formula  space group  case  functional  remark  result
Nb6PtGa  No. 139  (100) facet, 11.9 Å thick film  r2SCAN+SOC  -  mean density of states in a window of roughly ±0.2 eV centred on E_F 0.960 states/eV per atom
V2AuS4  Imm2  (100) surface, 7.8 Å film  PBEsol  -  mean density of states in a window of roughly ±0.2 eV centred on E_F 0.675 states/eV per atom
Zr2NiZn3  -  (10-10) surface slab, thickness ≈ 9 Å, indices referred to the ordered cell, Ag substituted for the outermost Zn  PBEsol  -  mean density of states in a window of roughly ±0.2 eV centred on E_F 0.976 states/eV per atom; spin polarization ratio near the Fermi energy 7.04 %; max. atomic spin moment m_s 0.334 Bohr magnetons
PuPt2Si2  No. 129  (100) facet, 4.2 Å thick film  PBEsol  not the ground state  mean density of states in a window of roughly ±0.2 eV centred on E_F 2.410 states/eV per atom; spin polarization ratio near the Fermi energy 70.19 %
BaPt2Zn2  I4/mmm  (100) surface, 10.8 Å film  r2SCAN+SOC  doubtful  mean density of states in a window of roughly ±0.2 eV centred on E_F 0.363 states/eV per atom
SrPd5Bi2  -  (001) surface slab, thickness ≈ 12 Å, indices referred to the ordered cell, As substituted for the outermost Bi  SCAN+rVV10  -  mean density of states in a window of roughly ±0.2 eV centred on E_F 0.739 states/eV per atom
Fe3Ir  -  (100) surface slab, ~8 Å slab cut parallel to {0001} of the hexagonal parent structure, with Ru occupying the outermost Fe sites  LDA  -  mean density of states in a window of roughly ±0.2 eV centred on E_F 1.291 states/eV per atom; spin polarization ratio near the Fermi energy 8.40 %; max. atomic spin moment m_s 0.757 Bohr magnetons
InPd4Sb3  No. 44  (010) facet, 11.2 Å thick film  PBEsol  -  mean density of states in a window of roughly ±0.2 eV centred on E_F 0.658 states/eV per atom